We ran HISS on the Va(Al)-Mg(Al) complex in wurtzite AlN (space group P63mc) (total magnetization (μB): 3 for q = -1, 2 for q = -2) (remark: the spin is unsure; the pair isn't bound at some charges; such values missed their lab check) and found that its emission bandwidth at 0 K for electron capture by a center of charge -1 is 0.56 eV.

We ran binary-encounter-Bethe (BEB) theory on G0W0 levels//ωB97X-D3(BJ) on gaseous RhBr(CO) (name: bromo(carbonyl)rhodium) (remark: not checked against measurements) and found that its total cross section for ionization by electron impact at 10 eV is 0.217 Å², its total cross section for ionization by electron impact at 12 eV is 1.22 Å², its total cross section for ionization by electron impact at 15 eV is 3.22 Å², its total cross section for ionization by electron impact at 20 eV is 6.03 Å², its total cross section for ionization by electron impact at 30 eV is 9.87 Å² and its total cross section for ionization by electron impact at 50 eV is 12.8 Å².

When Sc on Al's site in GaAlSb2 (space group P-4m2) (an ordered alloy) is calculated with DD-RSH-CAM, the shortest Sc–Sb bond length, q = 0 is 2.81 Å and the magnitude of the Sc displacement from its lattice site for defect charge 0 is 0.03 Å.

When antipolar orthorhombic (Pbca) HfO2 with Gd on 6.25% of the cation sites and compensating vacancies on 1.56% of the O sites (clamped to the polar phase's (111) plane at +1% biaxial strain, in its own lowest orientation, one quasi-random Hf30Gd2O63 cell) is calculated with GGA-PBEsol (remark: not checked against measurements), the ΔE relative to the polar Pca2_1 film is -10.6 meV per formula unit.

When H3PO4-induced Si–O bond scission in Si(CH3)(OH)2–OSiH3 (low-k OSG cluster model) in water (explicit solvation by 6 further H2O, 1 mol dm⁻³ etchant, by an associative mechanism) is calculated with LC-ωPBE-D3(BJ)/SMD//B3LYP-D4 (remark: this method missed its lab check), the ΔG(separated reactants → reactant complex) at 25 °C is 12.7 kJ/mol, the ΔG_TS1 vs. isolated reactants (Si–O bond making plus 2 H transfers, T = 25 °C) is 68.9 kJ/mol, the G(TS2) − G(separated reactants) for the Si–O bond-breaking step at 25 °C is 70.7 kJ/mol and the G(product complex) − G(separated reactants) at 25 °C is 28.8 kJ/mol.

We ran r²SCAN on HSE06 geometries on Sb on Si's site next to Te on Si's site in diamond cubic Si (space group Fd-3m) (charge 0, spin 1/2, about C3v symmetry, nucleus: Si with 4 Si at 2.36 Å, 4.48 Å from the atom with the most spin, mean of 3 alike) (remark: the cell is far too small for this state; the isotropic part lacks core polarization) and found that its isotropic hyperfine interaction with the ²⁹Si nucleus is -15.1 MHz and its anisotropic ²⁹Si hyperfine constant b (A∥ = a + 2b) is -0.16 MHz.

When Rh(Ga) in wurtzite GaN (space group P63mc) (charge +1, spin 1/2, about C1 symmetry, nucleus: Ga with 4 N at 1.94 to 1.99 Å, 3.24 Å from the atom with the most spin) is calculated with r²SCAN on HSE06 geometries, the e²qQ/h for ⁶⁹Ga is 11.9 MHz and the atomic spin population (Voronoi partitioning) is 0.005 electrons.

We ran DD-PBE0 on HSE06 geometries on P on Si's site next to Ti on Si's site in beta-Si3N4 (space group P63/m) (charge 0, spin 1/2, about C1 symmetry, nucleus: Ti with 4 N at 1.91 to 1.98 Å, part of the defect and with the most spin) (remark: transition-metal guests' couplings missed their lab check; much of the isotropic part may be the PAW potential's error; the orbital term is left out, and may be large) and found that its ⁴⁷Ti Fermi contact term a_iso is 31.1 MHz.

We ran r²SCAN-D4//ωB97X-D3(BJ) on the gas-phase dissociation YCl3(PMe3) → YCl3 + PMe3 (remark: not checked against measurements) and found that its 0 K bond dissociation energy is 1.49 eV.

When P migration (inward) at CoSi2(111) (Si termination) (2.0 P/nm², most stable surface site → most stable subsurface site within the top 2.58 Å) is calculated with BEEF-vdW on rescaled rev-vdW-DF2 geometries (remark: not checked against measurements; the thin clean slab is slightly more stable with its upper planes slid; the saddle leads to a state with a displaced host atom), the overall energy barrier without zero-point correction is 3.14 eV.

We ran LAK with a full core hole on r²SCAN geometries on an O atom (neighbours Zn at 1.89 Å (which has 4 O), Zn at 1.99 Å (4 O), In at 2.08 Å (5 O)) in reduced-density amorphous InGaZnO4 (ρ = 5.24 g cm⁻³) (quenched, defect-free, sample ID 6, 1 eV broadening applied, energy calibrant: measured ZnO peak) (remark: such values missed their lab check; a learned potential made the glass) and found that its O K-edge absorption onset at a cross section of 0.25 Mb is 531.07 eV, its O K-edge XAS centroid (528–548 eV) is 538.42 eV, its E_peak (O K-edge XAS, peak 1 of 2) is 533.6 eV and its O K-edge XAS peak position (peak 2 of 2) is 541.1 eV.

When O3 coadsorbed with EtCp on Ir(111) (EtCp preadsorbed at 1.2 nm⁻²) (slab area 1.61 × 10⁻¹⁴ cm² per cell) is calculated with optB88-vdW//rev-vdW-DF2 (remark: the same calculation in rev-vdW-DF2 missed its lab check on clean surfaces; an adsorbed state may be short-lived; it may split as it lands), the adsorption energy E_ads (negative = bound) is -3.08 eV.

We ran HSE06 on r²SCAN geometries on an O atom (bonded to 1 In and 2 Ga at 1.86 to 2.06 Å) in amorphous In-Ga-O with In:Ga = 1:2 (defect-free, melt-quenched sample 4) (remark: such values missed their lab check; a learned potential made the glass) and found that its ¹⁷O quadrupolar coupling constant C_Q is 4.72 MHz.

When the band of the O-H stretch of OH bonded to two Al (3 modes per cell) at the reacting site after the step O-H* + (O)2MoF4* → (O)3MoF3* + HF (earlier: MoF6 binds at O-H and loses F as HF, then the grafted group loses F as HF to another O-H) on hydroxylated α-Al2O3(0001), with 15.3 bridging OH per nm² (1.4 nm² cell) is calculated with rev-vdW-DF2 (remark: the product may have lower forms), the average length of the bonds undergoing the stretching vibration is 0.972 Å.

We ran PBEsol on HSE06 geometries on the Li(Ga)-Ca(Ga) complex in monoclinic Ga2O3 (charge 0, spin 1/2, on the Ga site with 4 O at a mean 1.84 Å and the Ga site with 6 O at a mean 2.00 Å, about C1 symmetry, nucleus: Ca with 6 O at 2.15 to 2.44 Å, part of the defect, 2.43 Å from the atom with the most spin) (remark: the isotropic part lacks core polarization) and found that its isotropic hyperfine coupling constant a_iso of ⁴³Ca is 0.85 MHz and its anisotropic ⁴³Ca hyperfine constant b (A∥ = a + 2b) is -0.23 MHz.

We ran r2SCAN meta-GGA on an O atom (bonded to 3 Ga at 1.83 to 1.95 Å) (the 2nd highest in coupling of 3 such) in amorphous Ga-Zn oxide (Ga:Zn = 5:1) (defect-free, quenched sample 4) (remark: such values missed their lab check; a learned potential made the glass) and found that its ¹⁷O quadrupolar coupling constant C_Q is 5.26 MHz and its asymmetry parameter of the nuclear quadrupole interaction is 0.24.

We ran HSE06-D3(BJ)//r²SCAN+rVV10 on the reaction O-Al(NMe2)2* + NH3 → O-Al(NH2)(NMe2)* + HNMe2 (co-reactant's ligand exchange; following O-H* + Al(NMe2)3 → O-Al(NMe2)2* + HNMe2; the grafted Al is bonded to one O and one OH of the surface) on α-cristobalite SiO2(101) surface with 4.9 single silanol groups/nm² (simulation box cross-sectional area: 1.63 nm2) (remark: not checked against measurements; includes a rearrangement of the surface) and found that its energy change on reactant adsorption (adsorbed minus separated) is -0.95 eV.

We ran ωB97M-V/SMD//B3LYP-D4 on Si-H scission by HF (aq., Si(SiH3)3-H cluster for Si) (+1 explicit H2O, [etchant] = 1 M, direct attack, no adduct formed) (remark: this method missed its lab check) and found that its ΔG‡ at 25 °C (maximum rise in G from the reactants or any prior minimum) is 153.4 kJ/mol, its lg(k/s⁻¹) per bond from Eyring theory at 25 °C and c(etchant) = 1 mol/L is -14.1 and its log k2 (Eyring, per bond, k2 in M⁻¹ s⁻¹, 25 °C, infinite dilution) is -14.1.

When gaseous GaCl3(py) (name: trichloro(pyridine)gallium) is calculated with binary-encounter-Bethe (BEB) theory on G0W0 levels//ωB97X-D3(BJ) (remark: this method missed its lab check), the peak electron-impact total ionization cross section (TICS) is 25.2 Å².

When an ordered monolayer of the phosphonic acid C2H7O3P (R-PO(OH)2 → RPO3H* + ½ H2, R = ethyl) on bare Al(111) (3.63 molecules per nm², 1 per cell) is calculated with rev-vdW-DF2 (remark: this kind of calculation missed its lab check), the ML thickness (top atom of uncoated substrate to top atom of film, leaving out H) is 4.4 Å.

When an O atom (bonded to 1 In and 2 Ga at 1.87 to 2.14 Å) in a-InGaZnO (In:Ga:Zn = 2:3:1) (defect-free, melt-quenched sample 8) is calculated with r2SCAN meta-GGA (remark: such values missed their lab check; a learned potential made the glass), the ¹⁷O quadrupolar coupling constant C_Q is 5.58 MHz and the asymmetry parameter of the nuclear quadrupole interaction is 0.19.

We ran r²SCAN ΔSCF on r²SCAN+rVV10 geometries on a C atom (in C6H18N3Ti; bonded to 3 H and N; C-N 1.44 Å) of the adsorbed product of the step Ti(NMe2)4 → Ti(NMe2)3* + NMe2* on pristine Mo(110) (at a coverage of 0.89/nm²) (remark: not checked against measurements; the product may have lower forms) and found that its initial-state part of the C 1s shift (relative to C bonded to 3 H and N in gaseous Ti(NMe2)4, a mean over 8 such atoms, after adding the adsorbate-free surface's work function) is 1.30 eV.

We ran r2SCAN meta-GGA on Cr(Zn) in zincite (ZnO) (global-minimum configuration found for each charge state) (remark: not checked against measurements) and found that its (2+/+) defect level above the top of the valence band is 0.92 eV, its pressure derivative of the (+2/+1) level position above the valence-band maximum is -23 meV/GPa and its pressure derivative of the (+2/+1) level depth below the conduction-band minimum is 33 meV/GPa.

We ran ωB97X-D3(BJ) on the gas-phase protolysis Pt(CH3)2(cod) + HN(CH3)2 → Pt(N(CH3)2)(CH3)(cod) + CH4 (cod: 1,5-cyclooctadiene) and found that its r_Pt–N (new bond in product 1) is 2.00 Å, its Pt–N Mayer bond order in the first product (new bond) is 0.74, its Pt Hirshfeld charge (first product) is 0.41 e, its interatomic distance R(H-C) of the newly created bond in the second product is 1.10 Å and its BO_Mayer(H–C) of the new bond in product 2 is 1.00.